Calculated properties

Calculations on Pd$_2$Nb (space group Immm, #71) with WC yield a density of states N(E) averaged over approximately E$_F$ ± 0.4 eV of 0.629 states/eV per atom.
Calculations on Nb$_2$TaGe$_2$ (space group P4/mbm, #127) with PBEsol+DMFT yield a largest local d moment surviving at long times in the paramagnet of 0.061 Bohr magnetons, a largest instantaneous d-electron local moment of 1.717 Bohr magnetons and an effective mass enhancement of 1.052.
Calculations on CaLaTe2 (space group P4/mmm) with PBEsol yield a density of states N(E) averaged over approximately E$_F$ ± 0.4 eV of 0.426 states/eV per atom and an ω$_{max}$(Γ) of the simulation cell of 167.8 cm-1.
Calculations on KHSO$_3$ (space group P$\bar{1}$, #2) with HSE06 yield an a of 4.910 Å, a unit-cell parameter b of 5.748 Å, a unit-cell edge length c of 6.596 Å, a mass per unit volume of 2.338 g/cm^3, a mean distance to the closest neighbouring atom of 1.533 Å and an average bond length from K to its 8 closest atoms of 2.950 Å.
Calculations on ordered Cr$_4$In$_{0.5}$Ga$_{0.5}$ (space group P4/m, #83) (1/1 SL) with r²SCAN-L (remark: not the ground state; doubtful) yield an average volume per atom of 12.4 A^3/atom.
With PBEsol+DMFT, we obtain for MnCo2Ge (space group Fm-3m) a largest local d moment surviving at long times in the paramagnet of 3.370 Bohr magnetons and a largest instantaneous d-electron local moment of 3.554 Bohr magnetons.
With r2SCAN, we obtain for ordered CoNiSn$_{0.5}$Si$_{0.5}$ (space group Pmc2$_1$, #26) (1/1 SL) a spin polarisation in the vicinity of the Fermi level of -26.48 % and a maximum atom-resolved spin moment of 1.261 Bohr magnetons.
Calculations on a nanosheet of InSb$_2$Se (two monolayers stacked with a 180° twist, antimony above selenium) with HSE03 yield a density of states N(E) averaged over approximately E$_F$ ± 0.2 eV of 0.392 states/eV per atom.
Calculations on Cu$_3$Zn$_3$Au$_2$ (space group Pmmm, #47) (1/1 SL) with LAK (remark: doubtful: it includes the strain energy of another functional's geometry) yield an enthalpy of formation of -0.10 eV/atom.
Calculations on Ti$_3$Si (space group Pmmn, #59) with AM05 (remark: doubtful: the average over energy may be far from the value at the Fermi level itself, and can even change the other way) yield a density of states N(E) averaged over approximately E$_F$ ± 0.4 eV of 0.922 states/eV per atom.
Calculations on CdSr$_2$Si (space group Amm2, #38) with r2SCAN yield an average volume per atom of 31.9 A^3/atom.
Calculations on PtPdZrSi$_2$ (space group I$\bar{4}$m2, #119) with r2SCAN yield a density of states N(E) averaged over approximately E$_F$ ± 0.4 eV of 0.503 states/eV per atom.